Computed values

[RPBE] Al diffusion along the Σ7(321)[-111] STGB in fcc Cu (remark: the same calculation in r2SCAN missed its lab check): Em of the Al–vacancy complex on Cu sites, ∥ [-111] = 0.67 eV, Em of the Al–vacancy complex on Cu sites, ∥ [1-45] = 0.67 eV, Al interstitial(cy) migration barrier along [-111] = 0.81 eV, Al interstitial(cy) migration barrier along [1-45] = 0.81 eV